Calculated properties

[hybrid DFT (HSE06)] Si vacancy with added H near the interface of HfO2/SiO2 on Si(001), 3.0 Å into the silicon from its upper (001) interface with SiO2 (interface 1) (remark: one site in one model; not checked against measurements): binding energy with respect to the hydrogen interstitial 6.5 Å deep in the silicon (positive when bound) for a Fermi level at the silicon conduction band edge = 1.97 eV
[HSE06 on r2SCAN geometries] Ga2O3 (amorphous), Ga atom (bonded to 4 O; 3.97 Å from the defect) at an O vacancy holding one H (charge +1; as H on metal; the missing O was bonded to 3 Ga; nearest metals Ga at 1.8 Å, Ga at 2.2 Å, Ga at 2.3 Å, Ga at 3.1 Å and Ga at 3.6 Å) (remark: such values missed their lab check; a learned potential made the glass): nuclear quadrupole coupling constant C_Q of ⁷¹Ga = 23.0 MHz
[DFT-PBEsol] cobalt aluminide (space group Pm-3m, cubic), randomly distributed substitutional Co on Al sites, defect site fraction 2.8/100 overall, 6% on Al sites, spin-polarized with FM initial guess: typical nearest-neighbour Al–Al separation = 2.81 Å, typical distance d(Al–Co) to the closest Co atom = 2.44 Å, typical nearest-neighbour Co–Co separation = 2.81 Å
[PBEsol ΔSCF on r2SCAN geometries] CuAu-I ordered In0.5Ga0.5As, osmium on the gallium site (Os_Ga), In and Ga in alternate (001) planes (the real alloy is mostly random), charge +1, atom: Ga with 4 As at 2.47 to 2.54 Å, 4.1 Å from the defect (remark: such values missed their lab check, which had only other elements; one k-point can split like atoms by about 0.3 eV): Ga 2p core-level shift relative to the perfect crystal = 0.09 eV
[harmonic transition-state theory on RPBE//rev-vdW-DF2] the reaction HCOOH* → CHOH* + O* on Ru(0001) precovered with 1.3 dmpd per nm², 1.59 nm² cell, dmpd: 2,4-dimethylpentadienyl (remark: an adsorbed state may be short-lived): base-10 logarithm of the per-site reverse rate constant in s⁻¹ at 300 °C and unit coverages = 5.4
[r2SCAN+rVV10] a rearranged form of hydroxylated tetragonal SrTiO3(001), SrO-ended, with OH that bridge two Sr and lattice OH, after adsorbing 0.8 HF per nm², 1.21 nm² cell (remark: a rebuilt layer, which a real surface needn't reach): no. of broken back bonds (whole cell) = 1
[HSE06//r2SCAN+rVV10] initially bare MgO(100) after replacing 2.8 O per nm² with S, reaction O(surface) + H2S(g) → S(surface) + H2O(g), cell area 1.41 nm² (remark: not checked against measurements): integral reaction energy at this coverage, averaged from zero coverage = 0.21 eV, mean ΔE_rxn from 0.7 nm⁻² up to this coverage = 0.27 eV
[harmonic transition-state theory on RPBE//rev-vdW-DF2] MoF5* dissociation to MoF4* + F* on NH/Mo(110) with 10.7 NH species/nm², A = 1.12 nm² (remark: the barrier may be too high, as the path starts above the reactants' lowest state; the saddle has no imaginary mode on a rigid slab; the layer rearranges into a higher form than its reference, and a lower one may exist; may be too fast, as any rise to the separated fragments isn't counted): log10(reaction probability per collision from the gas) at 300 °C, site blocking by the layer ignored = -4.2